Calculated properties

[mBEEF] Ni2CuAl [I4/mmm, No. 139]: density of states N(E) averaged over approximately E_F ± 0.2 eV = 0.314 states/eV per atom, mean Fermi speed = 6.958 10⁵ m/s
[MS0] FrRbO4 [C2/m, No. 12], (010) surface plane, film 6.4 angstroms in thickness: density of states N(E) averaged over approximately E_F ± 0.2 eV = 2.221 states/eV per atom
[DFT-LDA] ZrNi2Sn [P63/mmc, No. 194]: density of states N(E) averaged over approximately E_F ± 0.2 eV = 0.702 states/eV per atom
[r²SCAN+SOC] CaZrIr2 [P4/mmm, No. 123], (110) surface plane, film 9.1 angstroms in thickness (remark: doubtful): density of states N(E) averaged over approximately E_F ± 0.2 eV = 0.789 states/eV per atom
[DFT (r2SCAN)] YGe [I41/amd, No. 141], (001) surface plane, film 5.3 angstroms in thickness (remark: doubtful): density of states N(E) averaged over approximately E_F ± 0.2 eV = 0.677 states/eV per atom
[BEEF-vdW] Ni6AuZn5 [P2/m, No. 10], (001) surface plane, film 6.2 angstroms in thickness: density of states N(E) averaged over approximately E_F ± 0.2 eV = 0.753 states/eV per atom
[DFT (r2SCAN)] Pt2PdCu3 [P4/mmm, No. 123], (110) surface plane, film 3.9 angstroms in thickness: density of states N(E) averaged over approximately E_F ± 0.2 eV = 0.967 states/eV per atom
[hybrid DFT (HSE06)] Sr4Au2N [I4/mmm, No. 139], (001) surface plane, film 15.7 angstroms in thickness (remark: doubtful): density of states N(E) averaged over approximately E_F ± 0.2 eV = 0.439 states/eV per atom
[DFT (PBEsol)] La2RhSe [R-3m, No. 166], (11-20) surface plane, film 8.2 angstroms in thickness: density of states N(E) averaged over approximately E_F ± 0.2 eV = 0.672 states/eV per atom
[DFT (r2SCAN)] HfCo4As2 [P42/mnm, No. 136], (100) surface plane, film 7.0 angstroms in thickness: density of states N(E) averaged over approximately E_F ± 0.2 eV = 0.584 states/eV per atom, spin polarisation in the vicinity of the Fermi level = -42.43 %, maximum spin magnetic moment on a single atom = 2.070 Bohr magnetons
[hybrid DFT (HSE06)] Co2PtPd [P4/nmm, No. 129], (100) surface plane, film 8.0 angstroms in thickness: density of states N(E) averaged over approximately E_F ± 0.2 eV = 0.245 states/eV per atom, spin polarisation in the vicinity of the Fermi level = -9.03 %, maximum spin magnetic moment on a single atom = 2.441 Bohr magnetons
[DFT (PBEsol)] Hf4C2AsS [P-6m2, No. 187], (11-20) surface plane, film 6.7 angstroms in thickness: density of states N(E) averaged over approximately E_F ± 0.2 eV = 0.383 states/eV per atom
[hybrid DFT (HSE06)] CaPtAs [P-6m2, No. 187]: density of states N(E) averaged over approximately E_F ± 0.2 eV = 0.417 states/eV per atom
[r²SCAN+SOC] HfZrCTe [P-3m1, No. 164], (11-20) surface plane, film 8.7 angstroms in thickness: density of states N(E) averaged over approximately E_F ± 0.2 eV = 0.562 states/eV per atom
[r²SCAN+D3(BJ)] 1T-PdSe2 [P-3m1], sheet, 3 layers: density of states N(E) averaged over approximately E_F ± 0.2 eV = 0.385 states/eV per atom
[vdW-DF2] NiCuAl2 [Fm-3m, No. 225], (110) surface plane, film 6.2 angstroms in thickness: density of states N(E) averaged over approximately E_F ± 0.2 eV = 0.390 states/eV per atom